DFT results

Compound & Theory & Remark & Result \\
\hline
orthorhombic MoO₃(100) grown on orthorhombic PtGeSe(010) & r2SCAN+rVV10 & - & work of separation 0.253 J/m²; shortest distance across 2.84 Å; interface dipole 1.25 eV \\
BiLa/Al₂O₃ interface & DFT (r2SCAN) & a learned potential made the glass; this method failed a lab check: effective work function on HfO₂ & effective work function 3.37 eV \\
monoclinic SrBi₂O₄(100) grown on cubic GaP(110) & r2SCAN+rVV10 & - & work of separation 0.366 J/m²; shortest distance across 1.90 Å; interface dipole -1.34 eV \\
orthorhombic CsS(010) grown on triclinic Ca₂V₂O₇(001) & r2SCAN+rVV10 & - & work of separation 0.621 J/m²; shortest distance across 2.36 Å; interface dipole -2.07 eV \\
Fm-3m TiC(100) on C2/m Nb6C5(11-1) & r2SCAN+rVV10 & - & work of separation 3.09 J/m²; shortest distance across 2.08 Å; contact potential 0.976 eV \\
cubic ThN(111) grown on hexagonal Zr₅Al₃C(10-11), fit 2 & r2SCAN+rVV10 & - & work of separation 2.60 J/m²; shortest distance across 2.41 Å; contact potential 0.302 eV \\
2D heterostructure MoSTe/GaGeTe & r2SCAN+rVV10 with HSE06 band edges & this method failed a lab check: barrier for holes & hole barrier from the lower sheet into the upper -0.550 eV \\
C2/m SrBi2O4(100) on Pnma YAlO3(100), fit 2 & r2SCAN+rVV10 with HSE06 band edges & - & valence offset (film less substrate) 1.88 eV; conduction offset (film less substrate) -1.94 eV \\
SrZr0.25Ti0.75O3/K0.5Ag0.5NbO3 on SrTiO3(001) & a dielectric-dependent hybrid with spin–orbit coupling & this method failed a lab check: barrier for electrons & electron barrier from the first layer into the second -0.606 eV \\
cubic Pd(110) grown on orthorhombic NdRhO₃(100) & r2SCAN+rVV10 & - & shortest distance across 1.96 Å; interface dipole 0.410 eV \\
orthorhombic Mo₂C(010) contact on tetragonal Ag₄SiO₄(110) & r2SCAN+rVV10 with HSE06 band edges & this method failed a lab check: a barrier's change between two metals on one substrate & electron barrier 0.496 eV; hole barrier 1.30 eV \\
P-4m2 InGaAs2(001) [zincblende (100)] on Fm-3m CrN(100) & r2SCAN+rVV10 with HSE06 band edges & - & valence offset (film less substrate) 0.681 eV; conduction offset (film less substrate) -0.378 eV \\